We ran r2SCAN+rVV10 on a surface O atom (bonded to 3 Hf, and to Co of the adsorbate; 1.2 Å below the adsorbate-free surface's top heavy atom) beside the adsorbed product of the step Co(CO)3(NO) → Co(CO)2(NO)* + CO on hydroxylated m-HfO$_{2}$($\bar{1}$11) slab with 2.3 singly coordinated and 2.3 bridge-bonded OH groups per nm² of surface (coverage 0.76 per nm²) (remark: the product may have lower forms) and found that its shortest bond length O-Hf is 2.10 Å, its longest bond length O-Hf is 2.30 Å and its bond length O-Co (to the adsorbate) is 1.99 Å. When the reaction GeCl4(g) → GeCl3* + Cl* (dissociative adsorption) at the two atoms of the upper terrace's last dimer (bare Si and bare Si) on otherwise H-saturated Si(001)(2×1) containing rebonded SB steps (4.73 nm² cell) is calculated with transition-state theory on r2SCAN+rVV10 (remark: this method missed its lab check on barriers), the log10 of the rate constant of crossing the barrier in s⁻¹ (from the adsorbed state, 800 °C) is 11.3 and the log10 of the rate constant of crossing the barrier in s⁻¹ (from the adsorbed state, 1000 °C) is 11.4. We ran rev-vdW-DF2 on an ordered monolayer of the amine C4H11N (R-NH2 → RNH2*, R = butyl) on clean Cu(110) (5.58 molecules per nm², 1 per cell) (remark: not checked against measurements; a thicker slab binds a little more weakly) and found that its reaction energy per molecule (from the uncoated surface and the gas, negative if favourable) is -0.99 eV and its reaction energy per area (from the uncoated surface and the gas, negative if favourable) is -5.5 eV/nm². We ran rev-vdW-DF2 on the reaction Mo(PhEt)2* → Mo(PhEt)* + PhEt* on Mo(110) precovered with 4.6 O per nm² (1.75 nm² cell, PhEt: ethylbenzene) (remark: this method missed its lab check on clean surfaces' barriers; the path may rise further; any barrier to entering the layer is left out; only an estimate, as no saddle converged) and found that its energy of the transition state relative to the gas-phase reactant is -0.93 eV. We ran HSE06 ΔSCF on r2SCAN+rVV10 geometries on a C atom (in C2H5Zn; bonded to 3 H and C) of reacted ZnEt2 (split into C2H5Zn (on Ga and O) and C2H5 (on Ga)) on clean β-Ga$_{2}$O$_{3}$(010) surface (coverage 0.73 per nm²) (remark: not checked against measurements; the surface is metastable, as it has a lower form; other products may be lower) and found that its core-level C 1s binding-energy shift (relative to C bonded to 3 H and C in gaseous ZnEt2) is 0.23 eV. When vanadium incorporated on the Al sublattice in rhombohedral aluminum fluoride is calculated with DD-RSH-CAM (remark: less sure for a partly filled d or f shell; the carriers may be the host's own; a charge may not be stable; the host's gap may be too wide; this method missed its lab check), the transition level above valence band (+2/+1) is 2.30 eV and the transition level below conduction band (+2/+1) is 13.22 eV. We ran rev-vdW-DF2 on the band of the symmetric C-H stretch of CH3 bonded to C (2 modes per cell) at the reacting site after the step O-H* + SiMe3(NEt2) → O-SiMe2(NEt2)* + CH4 on OH-terminated amorphous SiO$_{2}$ (4.1 OH nm⁻²) (1.5 nm² cell) (remark: one small patch, and a learned potential made the glass; the product may have lower forms) and found that its mean length of the stretching bonds is 1.102 Å. We ran DD-RSH-CAM on the point defect $\mathrm{Li_{In}}$ in Al$_{7}$InN$_{8}$ in Cm, #8 (an ordered alloy) and found that its transition level above valence band (+4/+1) is 0.54 eV, its transition level below conduction band (+4/+1) is 4.68 eV, its transition level above valence band (+1/0) is 1.10 eV, its transition level below conduction band (+1/0) is 4.12 eV, its transition level above valence band (0/-1) is 1.77 eV and its transition level below conduction band (0/-1) is 3.45 eV. When B on Al's site next to Be on Al's site in wurtzite AlN in P63mc (charge 0, spin 1/2, about C1 symmetry, nucleus: Al with 4 N at 1.87 to 1.95 Å, 1.95 Å from the atom with the most spin) is calculated with HSE06 (remark: the isotropic part lacks core polarization), the isotropic ²⁷Al hyperfine coupling a is -26.3 MHz and the axial ²⁷Al hyperfine coupling b (A∥ = a + 2b) is 0.83 MHz. We ran r2SCAN on HSE06 geometries on the point defect $\mathrm{Mo_{Ga}}$ in wurtzite gallium nitride (charge +2, spin 1/2, about Cs symmetry, nucleus: Ga with 4 N at 1.92 to 2.03 Å, 3.22 Å from the atom with the most spin, mean of 2 alike) (remark: the isotropic part lacks core polarization; in a test radical the isotropic part was over 25% off the all-electron value) and found that its isotropic ⁶⁹Ga hyperfine coupling a is 90.0 MHz and its axial ⁶⁹Ga hyperfine coupling b (A∥ = a + 2b) is 4.90 MHz. When an O atom (neighbours Zn at 1.86 Å (which has 3 O), Zn at 1.95 Å (4 O), Zn at 2.14 Å (4 O), In at 2.17 Å (5 O); 2.46 Å from the defect) at an O vacancy (charge +2; the missing O was bonded to 1 In and 3 Zn; nearest metals Zn at 2.0 Å, Zn at 2.2 Å, Zn at 2.5 Å, In at 2.6 Å and In at 3.3 Å) in amorphous InZnO_x (In/Zn = 1/5) is calculated with LAK ΔSCF on r2SCAN geometries (remark: not checked against measurements; a learned potential made the glass; without the cell's charged background, about 0.2 eV higher per unit of positive charge), the core-level O 1s binding-energy shift (relative to its element's mean in the defect-free film) is 0.53 eV. We ran HSE06-D3(BJ)//r2SCAN+rVV10 with a ωB97M-V cluster correction on the etch step (*Si)2SiCl2 + Cl2(g) → (*Si)SiCl3 + *SiCl (Cl2 breaking the Si-Si back bond; once the site has reacted with 1 Cl2) on Si0.5Ge0.5(100)-(2×1), with one Cl on each dimer atom (at the Si that starts bonded to Cl at 2.04, Cl at 2.06, Si at 2.33 and Si at 2.33 Å, whose 2.33 Å bond breaks, 1.22 nm² cell) (remark: r2SCAN+rVV10 missed its lab check on barriers; a higher saddle may lie on the way; a lower path may exist; includes the strain of a crowded layer; one random arrangement of the alloy) and found that its activation barrier (from the adsorbed state) is 1.50 eV, its transition-state energy (relative to the separated reactants) is 1.31 eV, its reverse barrier is 4.09 eV and its overall barrier (largest rise from any state to a later one) is 1.50 eV.